glassy InGaZnO4, O atom (bonded to 1 In, 1 Ga and 2 Zn; 3.12 Å from the defect) at interstitial H (charge -1; as H on metal; nearest metals Zn at 1.6 Å, Zn at 1.8 Å, In at 2.7 Å, In at 2.7 Å and Zn at 3.2 Å) by r2SCAN (remark: such values missed their lab check; a learned potential made the glass; usually not the lowest form at this charge; includes a lasting rearrangement of the glass) -> ¹⁷O quadrupolar coupling constant C_Q -3.01 MHz, EFG tensor asymmetry 0.59